HoErO2(CN2) (space group P3m1, trigonal)
functional: r2SCAN
cell volume per atom: 14 Å3/atom

Rb3Dy2HoS6 (space group C2/m, monoclinic)
functional: r2SCAN+rVV10
cell volume per atom: 27 Å3/atom